{"compound": "PtCoO2(01-12) [R-3m] deposited on InGaP2(100) [P-4m2] [zincblende (110)]", "method": "r2SCAN+rVV10", "remark": "this method failed a lab check: work of separation", "work of separation [J/m²]": 1.22}
{"compound": "MoAl5 on InAlP2(001)", "method": "r2SCAN", "interface energy [J/m²]": 0.87}